First-principles data

## tetragonal lead titanium oxide, Mg replacing Ti (Mg_Ti), sublattice concentration 1/8
DFT-HSE06 results
calculated widest gap near the Fermi level: 2.964 eV
calculated gap between filled and empty levels: 0.000 eV

## BaPb4Se5 (Immm, no. 71)
BEEF-vdW results
remark: doubtful: it includes the strain energy of another functional's geometry
formation energy: -0.89 eV/atom

## AgCuS (copper silver sulfide) (Cmcm, no. 63), Br replacing S (Br_S), sublattice concentration 1/8
DFT-PBEsol results
substitution energy: 1.27 eV

## MnRhTe (F-43m), (110) surface, 6.4 Å film
DFT-r2SCAN results
remark: doubtful: it includes the strain energy of another functional's geometry
surface energy: 0.93 J/m2

## CoNi2 (Immm), neutral Ni vacancy, 27-atom cell, Ni-rich
MACE-MPA-0 (machine-learned potential) results
formation energy: 1.70 eV

## Au7Ag5 (C2/m, no. 12), Zn replacing Ag (Zn_Ag) (next to 5 Ag and 7 Au), sublattice concentration 1/15
DFT-PBEsol results
remark: doubtful
density of states within about 0.4 eV of the Fermi level: 0.246 states/eV per atom

## CdCN2 (R-3m), V substituting for Cd, 6.25% V
vdW-DF-cx results
calculated gap between filled and empty levels: 0.563 eV

## CuC3NH4I (P-1, no. 2), two-dimensional crystal, 1L
HSE06+D3 results
calculated smallest direct gap: 2.316 eV

## TaCoAl2 (P4/mmm, no. 123)
PBEsol+DMFT results
largest lasting moment of a d shell in the paramagnet: 0.214 μB
largest instantaneous moment of a d shell: 1.322 μB
mass enhancement of the quasiparticles: 1.325

## Sc2Zr2N3 (C2/m, no. 12)
SevenNet-0 (machine-learned potential) results
remark: without LO-TO splitting
highest zone-center phonon: 538 cm-1

## Sc4RuCu2Zn (R-3m, no. 166), neutral Sc vacancy (V_Sc) (next to 4 Cu, 3 Ru, 6 Sc and 1 Zn), pure-element reservoirs, 32-atom supercell
r²SCAN+rVV10 results
formation energy: 3.19 eV

## AuAg4Sn, (010)-oriented slab, roughly 9 angstroms thick, using the ordered phase's crystallographic axes, outermost tin atoms replaced by antimony
DFT-r2SCAN results
remark: doubtful
density of states within about 0.2 eV of the Fermi level: 0.374 states/eV per atom